First-principles data

Formula  Case  Theory  Remark  net spin moment at charge +3 [μB]
α-quartz silica  Al_Si-C_O  HSE  Al_Si–C_O(+3) may not be converged  0